scandium gallium antimonide (Sc₅Ga₂Sb) (I4/mcm, tetragonal) by r2SCAN → on-site magnetic moment m_Sb -0.04 μB
calcium nickel platinum germanide (Ca₂Ni₃PtGe₄) (P4̄m2, tetragonal) by r2SCAN → on-site magnetic moment m_Pt 0.10 μB
Sr8MnFe7O24 (Pm-3m) by r2SCAN+U → on-site magnetic moment m_Mn 2.86 μB
intermetallic TiCrRuGa (F4̄3m, cubic) by r2SCAN → on-site magnetic moment m_Ti -0.24 μB, on-site magnetic moment m_Cr 3.02 μB, on-site magnetic moment m_Ru 0.09 μB, on-site magnetic moment m_Ga -0.05 μB
zirconium palladium aluminum silicide (Zr₃PdAl₃Si₂) (P6̄2m, hexagonal) by r2SCAN → on-site magnetic moment m_Zr 0.09 μB
MgNb3Co8 (P3m1) by r2SCAN → on-site magnetic moment m_Mg -0.06 μB
LiTlOs2O8 (C2/m) by r2SCAN → on-site magnetic moment m_Os 0.29 μB
cerium chromium titanium oxide (CeCrTiO₆) (P4₂nm, tetragonal) by r2SCAN+U → on-site magnetic moment m_Ce 0.06 μB, on-site magnetic moment m_Cr 1.78 μB, on-site magnetic moment m_Ti 0.05 μB
C₄H₄Br₂CuN₈O₆ (P2₁/c, monoclinic) by r2SCAN+rVV10 → on-site magnetic moment m_Cu 0.68 μB
intermetallic TaRuRhAl (F4̄3m, cubic) by r2SCAN → on-site magnetic moment m_Ta 0.05 μB, on-site magnetic moment m_Ru 0.30 μB, on-site magnetic moment m_Rh 0.36 μB
Cs4NaCe3Se8 (R-3m) by r2SCAN+rVV10 → on-site magnetic moment m_Ce 0.42 μB
barium chromium protactinium oxide (Ba₄CrPa₃O₁₂) (Im3̄m, cubic) by r2SCAN → on-site magnetic moment m_Cr 2.54 μB, on-site magnetic moment m_Pa -0.48 μB
intermetallic Ca₂Co₂Ni₁₅ (R3̄m, rhombohedral) by r2SCAN → on-site magnetic moment m_Ca -0.07 μB, on-site magnetic moment m_Co 2.06 μB
intermetallic MgFeAl₄ (Pmma, orthorhombic) by r2SCAN → on-site magnetic moment m_Fe 1.23 μB
intermetallic NiRh₆Zn (C2/m, monoclinic) by r2SCAN → on-site magnetic moment m_Ni 0.92 μB
KNiAl₂(PO₄)₃·2H₂O (C2/c, monoclinic) by r2SCAN+U → on-site magnetic moment m_Ni 1.73 μB